At the PBE level, a (100)-oriented film of AgIn (about 7 Å thick (on the ordered crystal's own axes), with Ga for the outermost In) shows an average nearest-neighbour interatomic distance of 2.934 Å, a height difference Δz between the highest and lowest atoms of 4.813 Å and a distance from a substituent to the closest unsubstituted atom of the slab of 2.998 Å.

According to r²SCAN+D3(BJ), a 2D form of monoclinic ordered Hf0.5Zr0.5S2 (C2/m) (2 layers) has an average nearest-neighbour interatomic distance of 2.541 Å, a height difference Δz between the highest and lowest atoms of 8.765 Å and a mean interlayer distance of 5.883 Å.

According to PBEsol, a (110)-oriented film of gallium mononitride (about 11 Å thick, with B for the outermost Ga) has an average nearest-neighbour interatomic distance of 1.770 Å, a height difference Δz between the highest and lowest atoms of 8.819 Å and a distance from a substituent to the closest unsubstituted atom of the slab of 1.471 Å.

At the PBE level, a (111)-oriented film of nickel (about 12 Å thick, with Cu for the outermost Ni) shows an average nearest-neighbour interatomic distance of 2.484 Å, a height difference Δz between the highest and lowest atoms of 10.24 Å and a distance from a substituent to the closest unsubstituted atom of the slab of 2.529 Å.

According to PBE+D3(BJ), a sheet of Sn2SeS3 (P-3m1) (3 layers) has an average nearest-neighbour interatomic distance of 2.612 Å, a height difference Δz between the highest and lowest atoms of 15.09 Å and a mean interlayer distance of 5.908 Å.

According to rev-vdW-DF2, a 2D form of hexagonal germanium carbide (P63/mmc) (3 layers) has an average nearest-neighbour interatomic distance of 1.865 Å, a height difference Δz between the highest and lowest atoms of 7.238 Å and a mean interlayer distance of 3.608 Å.

At the PBE level, the (11-20) facet of rhombohedral VNiF (R3m) (5.2 Å film) shows an average nearest-neighbour interatomic distance of 2.093 Å, a separation of the film's two opposite outermost atomic planes of 4.387 Å and a shortest interatomic distance d_min of 1.949 Å.

At the PBE level, the (0 1 0) facet of monoclinic ordered GeS0.5Te0.5 (Cm) (6.0 Å film) shows an average nearest-neighbour interatomic distance of 2.508 Å, a separation of the film's two opposite outermost atomic planes of 4.192 Å and a shortest interatomic distance d_min of 2.225 Å.

At the PBEsol level, the (11-20) facet of trigonal Ta2CN (P3m1) (6.5 Å film) shows an average nearest-neighbour interatomic distance of 1.996 Å, a separation of the film's two opposite outermost atomic planes of 4.988 Å and a shortest interatomic distance d_min of 1.945 Å.

At the PBEsol level, the (0 0 1) facet of cubic sodium tetrathiophosphate (I-43m) (10.4 Å film) shows an average nearest-neighbour interatomic distance of 2.342 Å, a separation of the film's two opposite outermost atomic planes of 9.397 Å and a shortest interatomic distance d_min of 2.046 Å.

According to PBEsol, the (010) surface of Hf3TiN2 (Amm2) (11.2 Å film) has an average nearest-neighbour interatomic distance of 2.146 Å, a separation of the film's two opposite outermost atomic planes of 10.32 Å and a shortest interatomic distance d_min of 2.077 Å.

According to PBE, the (10-11) surface of IrPd (R-3m) (4.8 Å film) has an average nearest-neighbour interatomic distance of 2.637 Å, a separation of the film's two opposite outermost atomic planes of 3.893 Å and a shortest interatomic distance d_min of 2.574 Å.

At the LDA level, the (1 0 0) facet of orthorhombic HfZrC (Pmn21) (5.0 Å film) shows an average nearest-neighbour interatomic distance of 2.156 Å, a separation of the film's two opposite outermost atomic planes of 3.130 Å and a shortest interatomic distance d_min of 2.126 Å.

According to PBEsol, the (1 1 0) facet of monoclinic Li2ScAg2 (C2/m) (6.9 Å film) has an average nearest-neighbour interatomic distance of 2.687 Å, a separation of the film's two opposite outermost atomic planes of 7.212 Å and a shortest interatomic distance d_min of 2.620 Å.

According to r²SCAN, the (010) surface of PtNiGeSi (P21/m) (7.1 Å film) has an average nearest-neighbour interatomic distance of 2.310 Å, a separation of the film's two opposite outermost atomic planes of 5.654 Å and a shortest interatomic distance d_min of 2.239 Å.

According to PBE, the (11-20) surface of InAl2N3 (P3m1) (9.8 Å film) has an average nearest-neighbour interatomic distance of 1.905 Å, a separation of the film's two opposite outermost atomic planes of 8.820 Å and a shortest interatomic distance d_min of 1.787 Å.

According to PBE, the (11-20) facet of trigonal Cs2PdC2 (P-3m1) (8.6 Å film) has an average nearest-neighbour interatomic distance of 2.164 Å, a separation of the film's two opposite outermost atomic planes of 5.854 Å and a shortest interatomic distance d_min of 1.272 Å.

According to PBEsol, the (0 1 0) facet of monoclinic Ga2AlP2As (Cm) (3.9 Å film) has an average nearest-neighbour interatomic distance of 2.312 Å, a separation of the film's two opposite outermost atomic planes of 2.637 Å and a shortest interatomic distance d_min of 2.282 Å.

According to rev-vdW-DF2, a sheet of AgSb2AlSe5 (P3m1) (1 layer) has an average nearest-neighbour interatomic distance of 2.723 Å, a height difference Δz between the highest and lowest atoms of 13.23 Å and a unit cell dimension a of 3.945 Å.

At the PBE level, the (1 1 0) facet of C11b HfPd2 (4.8 Å film) shows an average nearest-neighbour interatomic distance of 2.659 Å, a separation of the film's two opposite outermost atomic planes of 2.304 Å and a shortest interatomic distance d_min of 2.659 Å.

According to PBEsol, the (11-20) facet of trigonal ZrTiNbN3 (P3m1) (6.2 Å film) has an average nearest-neighbour interatomic distance of 2.044 Å, a separation of the film's two opposite outermost atomic planes of 4.686 Å and a shortest interatomic distance d_min of 1.929 Å.

According to PBE, the (1 0 0) facet of orthorhombic Sr2PdO3 (Immm) (3.6 Å film) has an average nearest-neighbour interatomic distance of 2.150 Å, a separation of the film's two opposite outermost atomic planes of 2.360 Å and a shortest interatomic distance d_min of 2.056 Å.

According to PBE, the (0 1 0) facet of orthorhombic ordered W0.5Mo0.5 (Cmmm) (4.5 Å film) has an average nearest-neighbour interatomic distance of 2.596 Å, a separation of the film's two opposite outermost atomic planes of 2.174 Å and a shortest interatomic distance d_min of 2.508 Å.

At the PBEsol level, the (1 0 0) facet of tetragonal LaCu2Si2 (I4/mmm) (4.1 Å film) shows an average nearest-neighbour interatomic distance of 2.468 Å, a separation of the film's two opposite outermost atomic planes of 2.121 Å and a shortest interatomic distance d_min of 2.337 Å.